Simulation summary

amorphous Ga-Zn oxide (Ga:Zn = 5:1), Ga atom (neighbours O at 1.86, 1.91, 1.93, 1.99 and 2.18 Å; nearest metal Ga at 3.01 Å; 4.44 Å from the defect) at an O vacancy (charge +1; the missing O was bonded to 3 Ga; nearest metals Ga at 1.7 Å, Ga at 1.9 Å, Ga at 2.1 Å, Ga at 2.8 Å and Zn at 3.1 Å) by HSE06 on r2SCAN geometries (remark: a learned potential made the glass; this form is never the stable one in HSE06) -> s contribution to the local spin moment in the PAW sphere 0.004 electrons, p contribution to the atom's net spin in its projector augmented-wave (PAW) sphere 0.003 electrons, l = 2 spin population in the atom's PAW augmentation sphere 0.001 electrons
Ge (Fd-3m) with In on 3.12% of the Ge sites (1.4×10²¹ cm⁻³), periodic array of neutral dopants, at the undoped r2SCAN lattice, no spin-orbit coupling, conduction band edge taken at L by DFT (r2SCAN) (remark: not checked against measurements) -> number of free holes contributed by each dopant atom 1
adsorbed MoF6 on an isolated S-deficient MoS2 monolayer, one out of every 16 upper-face S atoms being absent, 0.72 intact molecules per nm² by HSE06-D3//r2SCAN+rVV10 (remark: not checked against measurements; the gap nearly closes, so it's sensitive to the cell and method) -> electronic adsorption energy ΔE_ads, exothermic negative -0.50 eV
an adlayer of atomic Br on Si-terminated TiSi(210) (axes b < c < a), 0.97 nm² cell by RPBE//rev-vdW-DF2 (remark: not checked against measurements) -> ΔE_f per adsorbate at 1.0 nm^-2 vs. Br2(g), mean -1.66 eV, ΔE_f per adsorbate at 2.1 nm^-2 vs. Br2(g), mean -1.64 eV, ΔE_f per adsorbate at 4.1 nm^-2 vs. Br2(g), mean -1.59 eV, ΔE_f per adsorbate at 6.2 nm^-2 vs. Br2(g), mean -1.38 eV, ΔE_f per adsorbate at 7.2 nm^-2 vs. Br2(g), mean -1.30 eV, ΔE_f per adsorbate at 8.2 nm^-2 vs. Br2(g), mean -1.13 eV
amorphous InGaZnO4, Zn atom (bonded to 4 O; 2.42 Å from the defect) at an O vacancy holding two H (charge +2; as one H on metal and a hydroxyl; the missing O was bonded to 1 Ga and 3 Zn; nearest metals Zn at 1.8 Å, Zn at 1.9 Å, Zn at 2.7 Å, Ga at 3.1 Å and In at 3.4 Å) by HSE06 on r2SCAN geometries (remark: such values missed their lab check; a learned potential made the glass) -> ⁶⁷Zn NQCC (C_Q) 14.5 MHz
GaN, interstitial Mn (Mn_i) by r2SCAN with HSE06 band edges (remark: a lower state may be missing; less sure for a partly filled d or f shell; the host's gap may be too narrow) -> ε(2+/+) − E_v 2.41 eV, E_c − ε(2+/+) 0.81 eV, ε(+/0) − E_v 3.07 eV, E_c − ε(+/0) 0.14 eV
single Li atom on free-standing monolayer 1H-WS2 with a single W vacancy, at the top of the penetration barrier by r2SCAN+rVV10 -> distance from the sheet's mid-plane 1.87 Å, q_Bader(Li) 0.87 e, Hirshfeld magnetic moment of Li 0.00 Bohr magnetons, spin moment of the whole cell (N↑ − N↓) 1 Bohr magnetons, distance of closest approach between Li and S atoms 2.19 Å, energy penalty for distorting the sheet 0.49 eV
orthorhombic NiYGe2 (Cmcm), structure optimized with r2SCAN, axes chosen so that b > c > a by r2SCAN + spin-orbit coupling -> areal ballistic conductance for transport normal to the (111) plane 0.543 ×10¹⁵ S/m²
Si-terminated fluorite NiSi2(111) under a thin melt-quenched TaN layer, layer areal density 44 atoms nm⁻², mean over 2 realizations, cleaved with the outermost plane 0.78 Å above the underlying (Ni) plane, surface cell of 151 Å² by r2SCAN + Boltzmann transport (remark: this method missed its lab check on pure metals; a learned potential made the layer) -> degree of diffuse electron scattering, 1 - p (0 when purely specular) 0.792, Δρ·d per surface, thick-film limit 24.03 μΩ cm nm
the gas-phase dissociation Pt(CO)2(PF3)⁻ → Pt(CO)2 + PF3⁻ by ωB97M-V//ωB97X-D3(BJ) (remark: not checked against measurements) -> 0 K dissociation energy 2.74 eV
adatom-bearing Pt(111), added Pt atom (originally bonded to 3 Pt) carrying 2 Cl and 2 NH3, in-plane supercell area: 1.67 nm2 by r2SCAN+rVV10 (remark: a state may be metastable; its electronic state is in doubt; r2SCAN+rVV10's magnetism here may be an artefact) -> Bader charge on Pt 0.70 e, combined Bader charge of the ligands -0.24 e, Δz of the Pt atom (positive outward) 0.94 Å, shortest surface bond of the Pt atom 2.82 Å, number of unbroken bonds between the Pt atom and the surface 1
TiN (100), bare, reaction Ta(NMe2)5 → Ta(NMe2)4* + NMe2* (Ta(NMe2)5 = pentakis(dimethylamido)tantalum), 1.16 nm² periodic slab model by r2SCAN+rVV10 (remark: crowded by its periodic images) -> d_TS(Ta–N) of the bond cleaved in the reaction 3.95 Å, lower bound on ν_imag of the transition state 151 1/cm, ΔE_ZPE of the transition state with respect to the isolated reactants 0.04 eV
process H2O2 + Si(SiH3)(OSiH3)3 → H2O + Si(OSiH3)4 in the aqueous phase, purely implicit solvation in pure water, undissociated molecules at 1 M by PBE0-D3(BJ)/SMD//B3LYP-D4 (remark: checked against only a few measurements) -> free-energy change ΔG from reactants to products at 25 °C -519.8 kJ mol⁻¹
gas-phase dissociative ionization e⁻ + InMe(CF3) → In(CF3)⁺ + CH3 + 2 e⁻ by B2GP-PLYP-D3(BJ)//ωB97X-D3(BJ) (remark: not checked against measurements) -> E_th (thermochemical, 0 K) 8.86 eV
gaseous AlH2(SH), name: dihydrido(sulfanyl)aluminium by binary-encounter-Bethe (BEB) theory on Hartree-Fock orbitals with an ωB97M-V threshold (remark: not checked against measurements) -> total ionization cross section at an incident electron energy of 12 eV 0.358 Å², total ionization cross section at an incident electron energy of 15 eV 1.63 Å², total ionization cross section at an incident electron energy of 20 eV 3.84 Å², total ionization cross section at an incident electron energy of 30 eV 6.37 Å², total ionization cross section at an incident electron energy of 50 eV 7.86 Å², total ionization cross section at an incident electron energy of 70 eV 7.84 Å²
TiO2:Hf (rutile, 1 Hf_Ti in 8 f.u.), coherent (110) epilayer on SnO2 substrate, SG Cm, ideal rutile crystal axes (a ≤ b) by DFT (LDA) (remark: the same calculation in PBEsol on the r2SCAN+rVV10 structure missed its lab check; functionals give different space groups; for one orientation of the dopants) -> optical relative permittivity parallel to a 6.52, ε^∞_bb 6.52, ε^∞_cc 7.15
hydrogen-covered silicon (110) surface, reaction SiHCl3(g) + H* → SiHCl2* + HCl(g) (exchange with a surface group; the two bonds swap partners) at a surface Si atom, 1.25 nm² simulation cell by r2SCAN+rVV10 -> transition-state interatomic distance of the Si–Si bond made in the reaction 2.66 Å, transition-state interatomic distance of the Cl–H bond made in the reaction 1.74 Å, d(Si–Cl) at the TS (bond cleaved) 2.69 Å, d(Si–H) at the TS (bond cleaved) 1.83 Å, lower bound on the magnitude of the imaginary frequency at the transition state 813 1/cm
slab model of the monoclinic HfO2 (111) surface (P21/c, free-standing, 2 cation layers), F substituted for O at 2 F per O, 4 O replaced per 49 Å² on each face by HSE06 on r2SCAN+rVV10 geometries (remark: not checked against measurements; it may have no barrier to the lower form; only metastable; the k-mesh can miss a band edge) -> mean ionization potential (IP) of the top and bottom surfaces 11.30 eV, EA (average of both surfaces) 4.55 eV, calculated band-gap energy (counting any surface states) 6.75 eV
clean Ir(111), O atom (in C6H5CoO; bonded to C) of the adsorbed product of the step CoCp(CO)2 → Co(C5H5)(CO)* + CO*, adsorbate coverage of 0.98 per nm² by r2SCAN ΔSCF on r2SCAN+rVV10 geometries (remark: not checked against measurements; the product may have lower forms) -> core-level O 1s binding-energy shift (relative to O bonded to C in gaseous CoCp(CO)2, after adding the adsorbate-free surface's work function) -2.52 eV, initial-state part of the O 1s shift (relative to O bonded to C in gaseous CoCp(CO)2, after adding the adsorbate-free surface's work function) 0.19 eV, final-state (screening) part of the O 1s shift (relative to O bonded to C in gaseous CoCp(CO)2, after adding the adsorbate-free surface's work function) -2.71 eV
clean AlN(10-10) slab, Al atom (in C2H6Al; bonded to 2 C, and to 2 N of the surface) of reacted AlMe3 (split into C2H6Al (on Al and N) and CH3 (on Al)), adsorbate coverage of 1.08 per nm² by HSE06 ΔSCF on r2SCAN+rVV10 geometries (remark: not checked against measurements; other products may be lower) -> Al 2p3/2 binding energy shift relative to Al bonded to 3 C in gas-phase trimethylaluminum -0.81 eV
a stack of α-In2Se3 (fourfold side up), α-In2Se3 (fourfold side down) and α-In2Se3 (fourfold side down) (bottom to top) in AcBbA BcCaB CaAbC stacking, sites lettered from the bottom, anions in capitals by rev-vdW-DF2 (remark: not checked against measurements) -> in-plane lattice parameter a constrained to the monolayer value 4.057 Å
amorphous In-Ga oxide (In:Ga = 1:1), O atom (neighbours Ga at 1.89 Å (which has 5 O), In at 2.13 Å (5 O), In at 2.21 Å (6 O); 2.94 Å from the defect) at an O vacancy (charge +1; the missing O was bonded to 3 In and 1 Ga; nearest metals Ga at 1.8 Å, In at 2.3 Å, In at 2.6 Å, In at 2.7 Å and Ga at 3.6 Å) by DFT (r2SCAN) (remark: a learned potential made the glass; this form is never the stable one in HSE06) -> s contribution to the local spin moment in the PAW sphere 0.006 electrons, p contribution to the atom's net spin in its projector augmented-wave (PAW) sphere 0.052 electrons
gas-phase negative ion formation via e⁻ + SbF4 → SbF3 + F⁻ by r2SCAN-D4//ωB97X-D3(BJ) (remark: not checked against measurements) -> E_th (thermochemical, 0 K) -1.40 eV
Mg in place of Hf at the 180° domain wall on (010) in polar orthorhombic (Pca21) HfO2, with the tetragonal pattern reversed and the polar layers in register, which is locally Pbca, charge -2, defect at (0, 0, 0) of the non-polar parent's cell, one defect per 53 Å² of wall, wall moving with oxygen crossing the cation plane by PBEsol on r2SCAN+rVV10 geometries (remark: not checked against measurements) -> pristine-wall migration barrier for the same area of wall 0.806 eV